Computed values

Task: estimate the DFT (PBEsol) result for the (211) tetragonal Bi2SnLa4 surface (space group I-42d, tetragonal).
Answer: surface energy 0.91 J/m²